First-principles data

According to harmonic transition-state theory on optB88-vdW//rev-vdW-DF2, the reaction MoBr3* → MoBr2* + Br* on Si-terminated Mo5Si3(110) (remark: the same calculation in rev-vdW-DF2 missed its lab check on barriers) has a lg(k_fwd/s⁻¹) at 200 °C of 7.0, a lg(k_fwd/s⁻¹) at 300 °C of 7.9, a lg(k_fwd/s⁻¹) at 400 °C of 8.6 and a log₁₀(k_−1/s⁻¹), reverse step, per site with θ = 1 for each reacting adsorbate, T = 300 °C of 5.4.
At the DD-r2SCAN level, Zr on the Ga site (Zr_Ga) in 3C-GaP (lowest-energy configuration for each charge state) (remark: not checked against measurements) shows an ε(+/0) − E_v of 1.32 eV, a dε(+1/0)/dP, referenced to the VBM of -5 meV/GPa and a pressure coefficient of E_C − ε(+1/0) of -13 meV/GPa.
At the hybrid DFT (HSE06) level, a P antisite on the In site complexed with Be on the In site (P_In–Be_In) in zinc-blende InP (lowest-energy configuration for each charge state) shows a defect level E(+1/0) − E_v, hydrostatic strain with ΔV/V₀ = -1.5% of 1.155 eV, a defect level E(+1/0) − E_v, hydrostatic strain with ΔV/V₀ = +1.5% of 1.124 eV, a (+1/0) transition level above the valence band maximum under -2% biaxial (001) in-plane strain, for the lowest-energy orientation of 1.084 eV, a (+1/0) transition level above the valence band maximum under +2% biaxial (001) in-plane strain, for the lowest-energy orientation of 0.978 eV, a Fermi level above E_V at which the stable charge state changes between +1 and 0, for the lowest-energy defect orientation at -1% strain under uniaxial stress along [110] of 1.067 eV and a Fermi level above E_V at which the stable charge state changes between +1 and 0, for the lowest-energy defect orientation at +1% strain under uniaxial stress along [110] of 1.067 eV.
At the r2SCAN with semicore states level, a Ga atom (bonded to 5 O at 1.83 to 2.19 Å) in a-InGaZnO (In:Ga:Zn = 2:1:1) (defect-free, melt-quenched sample 8) (remark: such values missed their lab check; a learned potential made the glass) shows a C_Q(⁷¹Ga) of -21.4 MHz.
According to binary-encounter-Bethe (BEB) theory on G0W0 levels//ωB97X-D3(BJ), gaseous HfMe(NMe2) (name: (dimethylamido)(methyl)hafnium) (remark: not checked against measurements; the spin-orbit correction may lower a closed shell slightly too much) has a total cross section for ionization by electron impact at 8 eV of 1.06 Å², a total cross section for ionization by electron impact at 10 eV of 2.30 Å², a total cross section for ionization by electron impact at 12 eV of 3.71 Å², a total cross section for ionization by electron impact at 15 eV of 5.92 Å², a total cross section for ionization by electron impact at 20 eV of 9.84 Å² and a total cross section for ionization by electron impact at 30 eV of 14.8 Å².
According to DFT (r2SCAN), an O vacancy near the interface of orthorhombic HfO2(100) on amorphous SiO2 (offset 0.7 Å from interface no. 1 toward the interior of the orthorhombic HfO2) (remark: one site in one model; shallow levels aren't counted; a lower state of another sort isn't counted) has a lowest-energy charge state with the Fermi level at the valence-band maximum of orthorhombic HfO2 of 2 e and a favoured charge state with the Fermi level at the conduction band edge of orthorhombic HfO2 of 0.00 e.
At the r2SCAN+rVV10 + harmonic transition-state theory on rescaled r2SCAN geometries and vibrations level, S interstitial migration in cubic PtAl2 [Fm-3m] (resting state: S_Pt + kicked-out Pt) (remark: not checked against measurements; the lowest interstitial has a host atom off its site, which may take a high barrier to reach; in the undisturbed crystal it would dissolve less, bind to vacancies much more strongly and perhaps move faster) shows a log₁₀ D (D in m²/s) at 100 °C of -39.1, a log₁₀ D (D in m²/s) at 400 °C of -24.8, a log₁₀ D (D in m²/s) at 800 °C of -18.2, an activation energy for diffusion from the Arrhenius slope at 400 °C of 2.36 eV and a log10 of the diffusion pre-exponential factor D_0 (m²/s) at 400 °C of -7.1.
At the LAK on r2SCAN geometries level, an In atom (with a share of the trapped electrons; neighbours O at 2.12, 2.15, 2.16, 2.22 and 2.52 Å; nearest metal Zn at 2.94 Å; 4.73 Å from the defect) at interstitial H (charge -1; as a hydroxyl; nearest metals In at 2.6 Å, In at 2.6 Å, In at 2.6 Å, Ga at 2.7 Å and Zn at 2.9 Å) in a-InGaZnO (In:Ga:Zn = 5:1:6) (remark: such values missed their lab check, which had only other elements; a learned potential made the glass; it may ionize in a larger cell; metals trap two of the electrons, and in HSE06 such forms are almost never as stable as charge +1; includes a lasting rearrangement of the glass) shows a ¹¹⁵In quadrupole coupling C_Q (eQV_zz/h) of 231 MHz and a η_Q of 0.72.